At the HISS level, a Ga dangling bond (backed by three N) with added SH near the interface of SiO2 on the polar faces of Al0.25Ga0.75N (0.6 Å into the Al0.25Ga0.75N from interface 1, the metal face, (0001), of Al0.25Ga0.75N against SiO2) (remark: one site in one model; shallow levels aren't counted; a lower structure may be missing; the passivant also bonds to other atoms; the passivant doesn't stay bonded at the defect; the defect moves or rebonds away from this site; a nearby site is lower; a lower state of another sort isn't counted; its depth differs with its charge) shows a lowest-energy charge state with the Fermi level at the Al₀.₂₅Ga₀.₇₅N valence band edge of 2 e and a thermodynamically stable charge state at E_F = E_CBM in Al₀.₂₅Ga₀.₇₅N of 0.00 e.